First-principles data

When Zr4RhSi [Cmmm] is calculated with r2SCAN, the mass per unit volume is 7.01 g/cm3, the decomposition energy ΔEd (compound minus competing phases) is 18 meV per atom, the E_coh per atom is 6.17 eV/atom and the DOS(EF) is 0.82 per eV per atom. We ran r2SCAN+rVV10 on CaYSi2 [Amm2] and found that its mass per unit volume is 3.45 g/cm3, its decomposition energy ΔEd (compound minus competing phases) is 40 meV per atom, its E_coh per atom is 4.79 eV/atom and its DOS(EF) is 0.54 per eV per atom. We ran r2SCAN+rVV10 on Sr3In8Sn3 [Immm] and found that its mass per unit volume is 6.42 g/cm3, its decomposition energy ΔEd (compound minus competing phases) is 31 meV per atom, its E_coh per atom is 3.07 eV/atom and its DOS(EF) is 0.33 per eV per atom. We ran r2SCAN on LiZr2Rh3 [P-3m1] and found that its mass per unit volume is 8.58 g/cm3, its decomposition energy ΔEd (compound minus competing phases) is -33 meV per atom, its E_coh per atom is 5.65 eV/atom and its DOS(EF) is 0.33 per eV per atom. When Ba3Cu4As4 [C2/m] is calculated with r2SCAN, the mass per unit volume is 6.14 g/cm3, the decomposition energy ΔEd (compound minus competing phases) is 22 meV per atom, the E_coh per atom is 3.77 eV/atom and the DOS(EF) is 0.16 per eV per atom. When NaCaPt4 [F-43m] is calculated with r2SCAN, the mass per unit volume is 12.88 g/cm3, the decomposition energy ΔEd (compound minus competing phases) is -25 meV per atom, the E_coh per atom is 5.10 eV/atom and the DOS(EF) is 0.31 per eV per atom. We ran r2SCAN on Ba2AuInO4 [P4/mmm] and found that its mass per unit volume is 7.27 g/cm3 and its decomposition energy ΔEd (compound minus competing phases) is -14 meV per atom. When Ti2VIn [P4/mmm] is calculated with r2SCAN, the mass per unit volume is 6.24 g/cm3, the decomposition energy ΔEd (compound minus competing phases) is -21 meV per atom, the E_coh per atom is 4.30 eV/atom and the DOS(EF) is 0.67 per eV per atom. We ran r2SCAN on Fe2Co3Ge [P-3m1] and found that its mass per unit volume is 8.62 g/cm3, its decomposition energy ΔEd (compound minus competing phases) is 5 meV per atom, its E_coh per atom is 4.77 eV/atom and its DOS(EF) is 0.17 per eV per atom. When Mg2Zn17 [R-3m] is calculated with r2SCAN, the mass per unit volume is 6.65 g/cm3, the decomposition energy ΔEd (compound minus competing phases) is 40 meV per atom, the E_coh per atom is 1.51 eV/atom and the DOS(EF) is 0.26 per eV per atom. When TiWB2 [Amm2] is calculated with r2SCAN, the mass per unit volume is 10.28 g/cm3, the decomposition energy ΔEd (compound minus competing phases) is 12 meV per atom, the E_coh per atom is 7.07 eV/atom and the DOS(EF) is 0.18 per eV per atom. We ran PBEsol on SrAlO(BO3) [Ccc2] and found that its mass per unit volume is 3.17 g/cm3 and its decomposition energy ΔEd (compound minus competing phases) is 22 meV per atom. We ran r2SCAN+rVV10 on CsSmCdSe3 [Cmcm] and found that its mass per unit volume is 5.50 g/cm3 and its decomposition energy ΔEd (compound minus competing phases) is -10 meV per atom. Measurements on it find a density of 5.529 g/cm³ (orthorhombic, 153 K, calculated from X-ray cell). We ran r2SCAN on CaTeO4 [Pbcn] and found that its mass per unit volume is 4.65 g/cm3, its decomposition energy ΔEd (compound minus competing phases) is -50 meV per atom and its E_coh per atom is 4.59 eV/atom. When Bi8S3 [R-3m] is calculated with r2SCAN+D4, the mass per unit volume is 8.57 g/cm3, the decomposition energy ΔEd (compound minus competing phases) is 37 meV per atom and the DOS(EF) is 0.06 per eV per atom. When X1-Gd2SiO5 is calculated with r2SCAN, the mass per unit volume is 6.77 g/cm3, the decomposition energy ΔEd (compound minus competing phases) is -39 meV per atom and the E_coh per atom is 6.93 eV/atom. Experimentally, it has a density of 6.71 g/cm³. We ran r2SCAN on LaCdAsO [P4/nmm] and found that its mass per unit volume is 6.84 g/cm3, its decomposition energy ΔEd (compound minus competing phases) is -83 meV per atom and its E_coh per atom is 4.69 eV/atom. When TiTe5 [Cmcm] is calculated with vdW-DF3-opt2, the mass per unit volume is 6.08 g/cm3, the decomposition energy ΔEd (compound minus competing phases) is 9 meV per atom and the DOS(EF) is 0.22 per eV per atom. We ran r2SCAN on Ca2VO3 [P-3m1] and found that its mass per unit volume is 4.07 g/cm3, its decomposition energy ΔEd (compound minus competing phases) is 34 meV per atom and its E_coh per atom is 5.76 eV/atom. When InGa7As8 [F-43m] is calculated with r2SCAN, the mass per unit volume is 5.32 g/cm3, the decomposition energy ΔEd (compound minus competing phases) is 14 meV per atom and the E_coh per atom is 3.26 eV/atom. When GaZr3N2 [P6_3/mmc] is calculated with r2SCAN, the mass per unit volume is 6.99 g/cm3, the decomposition energy ΔEd (compound minus competing phases) is 65 meV per atom, the E_coh per atom is 6.39 eV/atom and the DOS(EF) is 0.46 per eV per atom. We ran r2SCAN on OsGa [Pm-3m] and found that its mass per unit volume is 15.70 g/cm3, its decomposition energy ΔEd (compound minus competing phases) is 273 meV per atom, its E_coh per atom is 5.40 eV/atom and its DOS(EF) is 0.70 per eV per atom. When Mg4Mo2O9 [C2/c] is calculated with r2SCAN+U, the mass per unit volume is 4.51 g/cm3 and the decomposition energy ΔEd (compound minus competing phases) is 41 meV per atom. We ran r2SCAN on KGaSb4 [Pnma] and found that its mass per unit volume is 4.93 g/cm3, its decomposition energy ΔEd (compound minus competing phases) is -35 meV per atom and its E_coh per atom is 2.64 eV/atom.